Calculated properties

## a-SiO<sub>2</sub> (4.1 OH/nm²), band of the wag of CH2 bonded to C and N (mixed with the umbrella of CH3 bonded to C; 2 modes per cell) at the reacting site before the step (O)2Hf(NEtMe)2* + H2O → (O)2Hf(NEtMe)(OH)* + HNEtMe (earlier: Hf(NEtMe)4 binds at O-H and loses NEtMe as HNEtMe, then the grafted group loses NEtMe as HNEtMe to another O-H), 1.5 nm² per periodic cell
DFT-PBEsol results
remark: not checked against measurements; one small patch, and a learned potential made the glass
IR intensity per cell with the field normal to the surface: 2.4 km/mol